NiCu$_{2}$Al$_{2}$, (010) slab, ~7 Å thick ({001} of the parent tetragonal lattice), outermost Al replaced by Ga
functional: r2SCAN
electron work function: 4.6 eV

La$_{4}$PtNi$_{2}$Pd (Pmm2)
functional: PET-OMat-S (machine-learned potential)
formation enthalpy: -0.7 eV atom⁻¹

Ti3Fe8Al (P3m1), neutral Fe vacancy (site 1 of 4), 36-atom cell, from the pure elements
functional: PBEsol
formation enthalpy: 2.5 eV

CsKNa$_{2}$Mg$_{4}$Bi$_{4}$ (I4mm)
functional: r2SCAN
electron band mass: 0.09 m_0

CaAuSb, (10-10) film, about 8 Å thick
functional: HSE06
theoretical band gap: 0.6 eV

IrAg$_{2}$CuAl$_{4}$ (P3m1)
functional: PBEsol
c$_{33}$: 195.5 GPa
c$_{44}$: 31.84 GPa
Poisson's ratio from the Hill-averaged bulk and shear moduli: 0.361
v$_{L}$ (polycrystal): 4.898 km/s
transverse elastic wave velocity in the polycrystal: 2.283 km/s
elastic Debye temperature θ$_{D}$: 306.9 K

Fr$_{2}$VOF$_{5}$(100) (I4mm), 9.5 Å thick layer
functional: HSE06
surface formation energy: 0.1 J/m^2

NbV$_{2}$Mo (P4/mmm)
functional: HSE06
D(E) averaged from about 0.4 eV below to about 0.4 eV above E$_{F}$: 1.067 states/eV per atom